Simulation summary

Within r2SCAN+rVV10, HfI₄ adsorbed at the bare (110) facet of RuO₂ (not dissociated, surface concentration 0.85E14 cm-2) (remark: the slab's magnetism is unchecked; the slab's magnetism is probably much exaggerated; at best metastable, as a reacted form is lower in r2SCAN+rVV10) is found to have a min. d(I–Ru), adsorbate I to surface Ru of 2.73 angstrom, a min. d(Hf–O), adsorbate Hf to surface O of 2.06 angstrom and a largest change in Hf-I bond length on adsorption of 0.431 angstrom.
Within r2SCAN+rVV10, EtI adsorbed on bare Ru(0001) (not dissociated, surface concentration 0.99E14 cm-2) (remark: at best metastable, as a reacted form is lower in r2SCAN+rVV10) is found to have a min. d(I–Ru), adsorbate I to surface Ru of 2.68 angstrom, a largest change in I-C bond length on adsorption of 0.092 angstrom, a largest Δd(C-C) on adsorption of -0.010 angstrom and a largest change in C-H bond length on adsorption of 0.008 angstrom.
atomic I adsorbed on Ru/Si-terminated CsCl-type RuSi(110) was studied in rev-vdW-DF2, where its minimum bond length from adsorbed-species iodine to surface ruthenium equals 2.83 angstrom.
Within rev-vdW-DF2, HI adsorbed on bare RuAl(110) (coverage 1.00 per nm², intact) (remark: at best metastable, as a reacted form is lower in r2SCAN+rVV10) is found to have a min. d(I–Ru), adsorbate I to surface Ru of 2.75 angstrom.